At the r2SCAN meta-GGA level, tungsten dinitride (P6$_{3}$/mmc) (treated as non-magnetic) shows an enthalpy of formation of -0.4 eV atom⁻¹.

According to r2SCAN+rVV10, Sc$_{2}$V$_{3}$Sb$_{4}$ (P6$_{3}$/mmc) (remark: the magnetic order is undecided) has a net spin moment of 0.0 μ_B/atom.

According to r2SCAN+rVV10, IrWSe5 (P21) has an enthalpy of formation of -0.3 eV atom⁻¹.

According to r2SCAN+U+rVV10, Bi$_{2}$NiHfO$_{6}$ (R$\bar{3}$m) has an average volume per atom of 14 A^3/atom.

According to r2SCAN meta-GGA, Mg$_{3}$ZrB$_{6}$O$_{14}$ (Cm) has a ρ of 3.83 g/cm^3, an energy relative to competing phases of 9 meV/atom and a cohesive energy of 6.53 eV atom⁻¹.

According to r2SCAN meta-GGA, Co$_{3}$Pt$_{4}$Sb (I4/mmm) has a rigidity modulus of 69 GPa and a Young's modulus of 184 GPa.

According to derived from DFT (r2SCAN), Li3Cd8VS12 (P-4) (start: r²SCAN) has a starting DFT (r2SCAN) gap for G0W0 of 0.72 eV.

According to the RPA on the spins' coupling (on r2SCAN+U's orbitals), KMn$_{2}$AsTe (I4mm) has a FM stabilisation energy in the random-phase approximation (RPA) of -306 meV per magnetic atom and an exchange coupling J through a single anion (RPA) of -76.4 meV.

According to diffusion Monte Carlo on cohesion (with LDA's fixed nodes, against r2SCAN+rVV10), monoclinic arsenic tritelluride has a change in cohesive energy on going from DFT to diffusion QMC of -0.14 eV atom⁻¹.

At the r2SCAN meta-GGA level, the (1 1 0) surface plane of half-Heusler TiIrAs (F$\bar{4}$3m) shows a specific surface energy of 1.9 J m⁻².

According to r2SCAN+U, Ga$_{3}$MoO$_{6}$ (P2$_{1}$/m) has a ρ of 5.93 g/cm^3 and an energy relative to competing phases of 6 meV/atom.

At the r2SCAN+rVV10 level, Pd$_{2}$HgPb (Fm$\bar{3}$m) shows an enthalpy of formation of -0.2 eV atom⁻¹.